Computed values

Calculations on trigonal Ga2GeTe4 (P-3m1, trigonal) with DFT (r2SCAN) yield a cell volume per atom of 32 Å³ per atom.